DFT results

Task: estimate the PBEsol ΔSCF on r2SCAN+rVV10 geometries result for a Hf atom (in Cl3Hf; bonded to 3 Cl, and to 3 O of the surface) of the adsorbed product of the step O-H* + HfCl4 → O-HfCl3* + HCl on surface-hydroxylated m-HfO2(001) (7.6 OH_br/nm²) (coverage 0.95 per nm²) (remark: its lab check passed, but had no case like this; its calibration, in a metal, may not carry over; the product may have lower forms; less sure for a transition metal in a compound).
Answer: Hf 4f7/2 binding energy (referenced to the vacuum level of the adsorbate-free surface, calibrated to one measured line) 21.50 eV

Q: What does scalar-relativistic r2SCAN give for an isolated Si⁰–Kr⁰ atom pair (lowest electronic state found, spin-unrestricted)?
A: The ⟨S²⟩ value at R = 0.2 Å is 0.00, the ⟨S²⟩ value at R = 0.25 Å is 6.01, the ⟨S²⟩ value at R = 0.3 Å is 6.01, the ⟨S²⟩ value at R = 0.35 Å is 6.01, the ⟨S²⟩ value at R = 0.4 Å is 6.01 and the ⟨S²⟩ value at R = 0.45 Å is 6.01.

Q: What does PBE0-D3(BJ)//ωB97X-D3(BJ) give for the protonolysis reaction NbCl5(g) + CH3OH(g) → Nb(CH3O)Cl4(g) + HCl(g) (remark: the same calculation in ωB97M-V missed its lab check on activation energies)?
A: The enthalpic barrier at 298 K from infinitely separated reactants along the singlet reaction path is -7.0 kJ/mol.

Q: What does RPBE + defect scattering theory give for Fe_Ni in NiSi (nickel monosilicide) (space group Pnma) (remark: not checked against measurements)?
A: The Tr(Δρ_0)/(3c) (c → 0) is 8.70 μΩ cm per at.%.

Q: What does r2SCAN-D4/SMD//B3LYP-D4 with no outer waters give for the aqueous conversion of [ZrCl3(OH)(H2O)2] (distorted octahedral, singlet) to [ZrCl3(OH)(H2O)3] (capped trigonal prismatic, singlet) (balanced by liquid water) (remark: not checked against measurements)?
A: The standard Gibbs free energy change at 25 °C is 21.7 kJ/mol.

Q: What does hybrid DFT (HSE06) give for Er_Zr in ordered Hf0.5Zr0.5O2 (space group Cmmm) (with the pure elements as reservoirs) (remark: a lower state may be missing; a hybrid suits this metal reservoir poorly; the guest's 4f shell is frozen; not checked against measurements)?
A: The formation energy (E_F = E_g/2) is 0.94 eV, the favoured charge state with the Fermi energy at the middle of the band gap is -1 e, the formation energy in the +1 charge state with the Fermi level at the valence band maximum is 2.95 eV and the formation energy in the -1 charge state with the Fermi level at the valence band maximum is 3.60 eV.

Task: estimate the hybrid DFT (HSE06) result for a vacancy of Al next to interstitial H in theta-Al2O3 (space group C2/m) (in its lowest form at each charge) (remark: the supercell may bias an open shell's anisotropy; not checked against measurements).
Answer: formation energy sensitivity to equibiaxial tensile strain in the (001) plane for the defect with charge 0, ∂E_form/∂ε 97 meV/% and dE_f/dε (uniaxial stress ∥ [100], tensile ε > 0, q = 0) -23 meV/%

Q: What does transition-state theory on rev-vdW-DF2//r2SCAN+rVV10 give for the reaction Si-H* + MoCl5 → Si-Cl* + MoHCl4 at a full inhibitor layer of butylphosphonic acid (bound by BuPO3H2 + H* → PC4H10O3* + H2; 5.1 per nm²) on H-terminated Si(100)-(2×1), one H per surface dimer atom (1.18 nm² cell, gas at 10 Pa) (remark: not checked against measurements; a surface atom is drawn up, over an unknown barrier; from a constrained structure, not a true saddle; other bonds change too; the final products' energy is unknown; with estimated vibrations)?
A: The log10 of the net rate per site in s⁻¹ at 250 °C, for this reaction in the absence of competing ones is -23.0, the log10 of the net rate per site in s⁻¹ at 400 °C, for this reaction in the absence of competing ones is -17.9 and the log10 of the net rate per site in s⁻¹ at 550 °C, for this reaction in the absence of competing ones is -14.7.

Q: What does hybrid DFT (HSE06) give for polar orthorhombic (Pca21) ZrO2 with Ce on 6.25% of the cation sites, with the dopants filling adjacent cation planes in turn, normal to the polar phase's c axis (stress-free, Zr30Ce2O64 cell, single domain, axis 1 the long one and 3 along the polarization as counted from fluorite) (remark: not checked against measurements)?
A: The stiffness coefficient C44 is 87 GPa, the stiffness coefficient C55 is 76 GPa and the stiffness coefficient C66 is 115 GPa.

Q: What does detailed balance with unit sticking on optB88-vdW//rev-vdW-DF2 give for CH4 adsorbed on Si-terminated PtSi(011) (axes b < a < c) (remark: the same calculation in rev-vdW-DF2 missed its lab check on binding energies)?
A: The log10(k_des/s⁻¹) at 200 °C is 11.1, the log10(k_des/s⁻¹) at 300 °C is 11.2 and the log10(k_des/s⁻¹) at 400 °C is 11.3.

Task: estimate the DFT (r2SCAN) result for Hg on In's site in bixbyite In2O3 (space group Ia-3) (in its lowest form at each charge) (remark: not checked against measurements).
Answer: relaxation volume of the defect with charge +1, electron chemical potential at the VBM 3.9 Å^3, ΔV_rel (q = +1, E_F = E_C) 9.3 Å^3, lower bound over defect orientations of the formation energy change per unit tensile biaxial strain in the (001) plane, charge +1, Fermi level at VBM -58 meV/%, biaxial strain coefficient of the defect formation energy ((001) plane, tensile positive), highest value over all orientations, charge state +1, Fermi energy at the valence-band edge -31 meV/%, strain derivative of the defect formation energy for uniaxial stress along [110] (tensile strain positive), charge state +1, E_F at the VBM, minimum over defect orientations -67 meV/% and maximum strain derivative of the defect formation energy over orientations, uniaxial tension along [110], charge state +1, Fermi level at the VBM 46 meV/%

Task: estimate the DFT (PBEsol) result for a free-standing wire, 0.61 nm across and running along [110], of Co (cobalt metal) (space group Fm-3m) (7 atoms per repeat) (remark: a lower magnetic state may have been missed).
Answer: Fermi-level DOS per atom 1.93 states/(eV atom)